Computed values

formula; symmetry; case; method; result
Sn7Ge7Si2; P3m1, trigonal; neutral missing germanium atom (site 1 of 7), 48-atom cell, from the pure elements; MACE-MPA-0 (machine-learned potential); energy of formation 1.27 eV
Pt2Ag7; P-62m; -; PET-OMAD-S (machine-learned potential); incompressibility 138 GPa
K2NiPbN6O12; Fm-3, cubic; neutral missing potassium atom, 44-atom cell; PBEsol; "net spin magnetisation per cell 3 μB; maximum site-projected spin moment 1.037 μB"
Pd2AgAuZn; Cmcm, orthorhombic; -; HSEsol; "density of states N(E) averaged over approximately EF ± 0.4 eV 0.207 states/eV per atom; alloy formation enthalpy from the I4/mmm parent compounds Pd2Au2Zn and Pd2Ag2Zn -16.53 meV/atom"
Ni4AuS8; F-43m, cubic; neutral antisite gold on the nickel sublattice, 26-atom cell; r²SCAN; density of states N(E) averaged over approximately EF ± 0.4 eV 0.534 states/eV per atom
Hf4Sb2AsP; P-3m1; (11-20) surface, 9.5 Å film; PBEsol; density of states N(E) averaged over approximately EF ± 0.2 eV 0.461 states/eV per atom
Zr6ON3; R3, rhombohedral; -; HSE06; density of states N(E) averaged over approximately EF ± 0.4 eV 0.297 states/eV per atom
L12 Ni3Ge; -; substitutional niobium on the nickel site, 1 in 24; PBEsol; density of states N(E) averaged over approximately EF ± 0.4 eV 0.681 states/eV per atom